Calculated properties

compound & space group & system & functional & remark & surface energy [J/m²] & observed \\
\hline
trigonal Cd2HgS2Te(11-20) & P3m1 & 8.6 Å film & GGA-PBEsol & - & 0.24 & - \\
InBNSb & P3m1 & (11-20) surface, 7.2 Å film & rev-vdW-DF2 & - & 0.37 & - \\
ZrCuSiAs & P4/nmm & (100) surface, 5.5 Å film & PET-OMat-S (machine-learned potential) & - & 1.60 & - \\
C54 TiGe2 & Fddd & (001) surface, 4.4 Å film & revPBE & doubtful: it includes the strain energy of another functional's geometry & 1.18 & - \\
rhombohedral AlInN2(11-20) & R3m & 6.6 Å film & GGA-PBEsol & - & 1.57 & - \\
ω-Ti(0001) & - & 10.3 Å film & MACE-MPA-0 (machine-learned potential) & - & 2.39 & Ti (phase not stated): mean surface energy = 1.69 J/m² (at the melting point) \\
strontiofluorite (SrF2) & - & (111) facet, 16.9 Å film & PET-OMat-S (machine-learned potential) & - & 0.36 & surface energy = 0.42 J/m² (single crystal, (111) face, cleavage) \\
tetragonal LaCu2Si2(100) & I4/mmm & 4.2 Å film & GGA-PBE & - & 1.37 & - \\
orthorhombic Mg4ZnO5(010) & Immm & 4.2 Å film & GGA-PBEsol & - & 0.96 & - \\
Mn2CoPd & P4/mmm & (110) surface, 4.1 Å film & PET-OMat-S (machine-learned potential) & - & 1.78 & - \\
CoFe & P21/m & (010) surface, 9.9 Å film & MEAM (force field) & - & 2.21 & - \\
orthorhombic HfTiSi2(100) & Pmn21 & 5.5 Å film & PET-OMAD-S (machine-learned potential) & - & 2.05 & - \\
orthorhombic Co2C(100) & Pnnm & 6.5 Å film & r2SCAN meta-GGA & doubtful: it includes the strain energy of another functional's geometry & 2.28 & - \\
MgBi2O6 & P42/mnm & (100) surface, 4.9 Å film & LAK & doubtful: it includes the strain energy of another functional's geometry & 1.19 & - \\
MnP-type NiSi(001) & - & 8.2 Å film & vdW-DF-C09 & doubtful: it includes the strain energy of another functional's geometry & 2.51 & - \\
B33 ZrNi(001) & - & 6.1 Å film & r2SCAN meta-GGA & doubtful: it includes the strain energy of another functional's geometry & 2.08 & - \\
monoclinic TiVSi4(010) & P21/m & 7.1 Å film & GGA-PBEsol & doubtful: it includes the strain energy of another functional's geometry & 1.75 & - \\
monoclinic GaAl4As5(010) & Cm & 4.0 Å film & r2SCAN meta-GGA & - & 0.67 & - \\
orthorhombic WAl2(100) & Cmmm & 7.3 Å film & DFT-LDA & - & 2.01 & - \\
Cu(110) & - & 8.7 Å film & GGA-PBE & - & 1.95 & Cu (fcc, Fm-3m): mean surface energy = 1.75 J/m² \\
trigonal CaGaGeH(11-20) & P3m1 & 10.4 Å film & GGA-PBE & - & 0.72 & - \\
hexagonal GeO2(0001) & - & 7.6 Å film & GGA-PBEsol & - & 0.85 & - \\
vacancy-ordered double perovskite Cs2WCl6 & Fm-3m & (111) surface, 12.2 Å film & r2SCAN meta-GGA & doubtful: it includes the strain energy of another functional's geometry & 0.09 & - \\
brookite TiO2(010) & Pbca & 9.2 Å film & DFT-LDA & doubtful: it includes the strain energy of another functional's geometry & 1.22 & TiO2 (brookite, Pbca): mean surface energy = 1 J/m² (calorimetry) \\
MgLaAuAl & F-43m & (110) surface, 7.6 Å film & PET-OMat-S (machine-learned potential) & - & 0.72 & - \\
chalcopyrite CdGeAs2(110) & I-42d & 8.4 Å film & MACE-MPA-0 (machine-learned potential) & - & 0.44 & - \\
tetragonal TiMoFe2(110) & P4/mmm & 8.3 Å film & PET-OMat-S (machine-learned potential) & - & 2.35 & - \\
B1 TiC(110) & - & 10.7 Å film & PET-OMat-S (machine-learned potential) & - & 3.35 & TiC (Fm-3m): mean surface energy = 1.19 J/m² (face) \\
orthorhombic SrCaH4(100) & Pmn21 & 7.5 Å film & GGA-PBE & - & 0.54 & - \\
Hg3Se2Te & Imm2 & (010) surface, 13.6 Å film & Stillinger-Weber (force field) & - & 0.51 & - \\
rhombohedral MgZn2S3(11-20) & R3m & 5.8 Å film & PET-OMat-S+D3(BJ) (machine-learned potential) & - & 0.68 & - \\
α-ZrSi(100) & - & 6.9 Å film & GGA-PBE & doubtful: it includes the strain energy of another functional's geometry & 2.33 & - \\